{"compound": "In2PAs", "space_group": "P3m1", "system": "Te substituting for P (site 3 of 4), 1 in 12", "method": "HSE06", "theoretical max. energy gap near EF [eV]": 0.495, "theoretical HOMO-LUMO gap [eV]": 0.000}
{"compound": "C1 Hf4 N3(110) slab", "space_group": "P4/mmm, tetragonal", "system": "film thickness 11.3 Å", "method": "r2SCAN", "surface formation energy [J m-2]": 1.71}
{"compound": "La3 Mo1 O6", "space_group": "R-3, rhombohedral", "system": "neutral oxygen-site vacancy (VO) (next to 1 Mo), 40-atom supercell", "method": "HSE06", "remark": "not the ground state", "displacement d_max of the most displaced host atom [Å]": 0.123}
{"compound": "Pt4 Sc5 Zn1", "space_group": "P4/mmm, tetragonal", "method": "PBEsol", "DOS near EF (about ±0.2 eV) [states/eV per atom]": 0.589}
{"compound": "cubic TiS2", "space_group": "Fd-3m", "system": "Ca substituting for Ti, 1 in 16", "method": "vdW-DF2", "theoretical HOMO-LUMO gap [eV]": 0.000}
{"compound": "Nb1 Ni2 Rh1", "space_group": "Pmmn, orthorhombic", "system": "palladium at the rhodium position (PdRh), 1 out of 8", "method": "HSE06", "ΔE_sub [eV]": 0.46}
{"compound": "Ti3Ir2Pd", "space_group": "P4/mmm", "system": "neutral Ti-on-Pd antisite, 24-atom cell", "method": "PBEsol", "DOS near EF (about ±0.4 eV) [states/eV per atom]": 1.089}
{"compound": "VMnRuZn", "space_group": "F-43m", "system": "Mo substituting for Ru, 1 in 8", "method": "PBEsol", "remark": "doubtful", "DOS near EF (about ±0.4 eV) [states/eV per atom]": 0.742, "spin polarization ratio near the Fermi energy [%]": -52.93, "total magnetization of the cell [Bohr magnetons]": 16.92, "largest local magnetic moment (spin contribution) [Bohr magnetons]": 2.575}
{"compound": "Au1 Br4 K2", "space_group": "P4/mmm, tetragonal", "system": "neutral bromine-site vacancy (VBr), 28-atom supercell", "method": "HSE06", "DOS near EF (about ±0.4 eV) [states/eV per atom]": 0.254}
{"compound": "Rh1 Y2 Zn6(11-20) slab", "space_group": "P-3m1, trigonal", "system": "film thickness 11.1 Å", "method": "LDA", "WF [eV]": 3.76}
{"compound": "TaSe4", "space_group": "P4/mcc", "system": "(110) surface, 12.5 Å film", "method": "PBEsol", "DOS near EF (about ±0.2 eV) [states/eV per atom]": 0.243}
{"compound": "Co4 Pt1(110) slab", "space_group": "I4/m, tetragonal", "system": "film thickness 4.0 Å", "method": "r2SCAN", "magnetic moment per atom [Bohr magnetons per atom]": 1.69}